Simulation summary

compound; space group; case; method; result
V2SSe3; Pmm2; at the lattice parameters of Mo2SSe3; rVV10; "average nearest-neighbor distance ⟨dNN⟩ 2.474 angstrom; average distance from the V site to its 6 nearest neighbors 2.489 angstrom"
InSb (indium antimonide); Cmcm; (010)-plane biaxial strain: +1%, cell clamped out of plane; r²SCAN; "average nearest-neighbor distance ⟨dNN⟩ 2.975 angstrom; shortest Sb–neighbor distance in the first coordination shell 2.859 angstrom; longest center-to-vertex distance in the Sb coordination polyhedron 4.130 angstrom"
Pt3AuCd4 intermetallic; P4/mmm; -; r²SCAN; "average nearest-neighbor distance ⟨dNN⟩ 2.863 angstrom; lattice parameter a 2.996 angstrom; average distance from the Cd site to its 12 nearest neighbors 2.921 angstrom"
Fe4Pd3 intermetallic; I4/mmm; at the lattice parameters of Fe4Co3; PBEsol; "average nearest-neighbor distance ⟨dNN⟩ 2.382 angstrom; average distance from the Pd site to its 8 nearest neighbors 2.461 angstrom"
MgHgPt3Si (magnesium mercury platinum silicide); R3m; at the lattice parameters of MgZnPt3Si; r²SCAN; "average nearest-neighbor distance ⟨dNN⟩ 2.520 angstrom; average distance from the Hg site to its 16 nearest neighbors 3.046 angstrom"
In3AlN3As; P3m1; at the lattice parameters of In3AlN3P; r²SCAN; "average nearest-neighbor distance ⟨dNN⟩ 2.114 angstrom; average distance from the As site to its 4 nearest neighbors 2.529 angstrom"
Ti2CoCuAl4 intermetallic; R-3m; (11-20)-plane biaxial strain: +1%, cell clamped out of plane; r²SCAN; "average nearest-neighbor distance ⟨dNN⟩ 2.528 angstrom; shortest Cu–neighbor distance in the first coordination shell 2.728 angstrom; longest center-to-vertex distance in the Cu coordination polyhedron 2.932 angstrom"
Fe5Co3NiPd intermetallic; Cm; +1.5% uniaxial deformation along [010], cell otherwise fixed; PBEsol; "average nearest-neighbor distance ⟨dNN⟩ 2.397 angstrom; shortest Pd–neighbor distance in the first coordination shell 2.475 angstrom; longest center-to-vertex distance in the Pd coordination polyhedron 2.856 angstrom"
PbSnO3 (lead tin oxide); R-3; +4.5% uniaxial deformation along [1-100], cell otherwise fixed; r²SCAN; "average nearest-neighbor distance ⟨dNN⟩ 2.118 angstrom; shortest Pb–neighbor distance in the first coordination shell 2.274 angstrom; longest center-to-vertex distance in the Pb coordination polyhedron 2.304 angstrom"
MnSnSe4 (manganese tin selenide); P2/m; ↑↑↓↓ spin order; rVV10; average nearest-neighbor distance ⟨dNN⟩ 2.570 angstrom
SnPbSe2 (tin lead selenide); -; 2D form, at the lattice parameters of SnHgSe2; PBEsol; "average nearest-neighbor distance ⟨dNN⟩ 2.811 angstrom; geometric thickness (center to center of the outermost atoms) 6.608 angstrom; average distance from the Pb site to its 4 nearest neighbors 3.070 angstrom"
AgYS2O8; C2/m; at the lattice parameters of AgInS2O8; r²SCAN; "average nearest-neighbor distance ⟨dNN⟩ 1.608 angstrom; average distance from the Y site to its 6 nearest neighbors 2.235 angstrom"
In3Ga4AlAs8 (indium gallium aluminum arsenide); Pm; (010)-plane biaxial strain: +2%, cell clamped out of plane; r²SCAN; "average nearest-neighbor distance ⟨dNN⟩ 2.519 angstrom; shortest In–neighbor distance in the first coordination shell 2.613 angstrom; longest center-to-vertex distance in the In coordination polyhedron 2.683 angstrom"
Sb2S3; -; 2D form; r²SCAN; "average nearest-neighbor distance ⟨dNN⟩ 2.488 angstrom; lattice parameter a 3.796 angstrom; average distance from the S site to its first coordination shell 2.826 angstrom"
AuYO2 (gold yttrium oxide); C2/m; at the lattice parameters of AuBiO2; PBEsol; "average nearest-neighbor distance ⟨dNN⟩ 2.098 angstrom; average distance from the Y site to its 6 nearest neighbors 2.343 angstrom"
TiO (titanium oxide); P-62m; (0001)-plane biaxial strain: +1.5%, cell clamped out of plane; r²SCAN; "average nearest-neighbor distance ⟨dNN⟩ 2.027 angstrom; shortest Ti–neighbor distance in the first coordination shell 1.982 angstrom; longest center-to-vertex distance in the Ti coordination polyhedron 2.116 angstrom"